Within r²SCAN+SOC, ScPdGe (space group P-62m) (r2SCAN structure) is found to have a mean Fermi velocity vF of 4.13 ×10⁵ m/s.